Calculated properties

* CuAg₂Co in R3m: EAM (force field) Voigt–Reuss–Hill shear modulus 40.35 GPa, Young's modulus E in the Hill approximation 109.4 GPa, stiffness matrix element C11 193.0 GPa, stiffness matrix element C12 96.93 GPa, stiffness matrix element C13 86.56 GPa, stiffness matrix element C33 207.9 GPa
* Mo₂ScCsO₈ in P3̄m1: r2SCAN Voigt–Reuss–Hill shear modulus 19.28 GPa, Young's modulus E in the Hill approximation 47.59 GPa, stiffness matrix element C11 86.07 GPa, stiffness matrix element C12 37.82 GPa, stiffness matrix element C13 12.86 GPa
* NbBiCs₄Br₁₂ in R3̄m: PET-OMat-S (machine-learned potential) Voigt–Reuss–Hill shear modulus 2.64 GPa, Young's modulus E in the Hill approximation 6.62 GPa, stiffness matrix element C11 9.85 GPa, stiffness matrix element C12 3.82 GPa, stiffness matrix element C13 1.97 GPa, stiffness matrix element C33 6.54 GPa
* MoCrC₂ in P4/mmm: MACE-MPA-0 (machine-learned potential) Voigt–Reuss–Hill shear modulus 116.0 GPa, Young's modulus E in the Hill approximation 310.9 GPa, stiffness matrix element C11 503.2 GPa, stiffness matrix element C12 268.1 GPa, stiffness matrix element C13 215.1 GPa, stiffness matrix element C33 515.4 GPa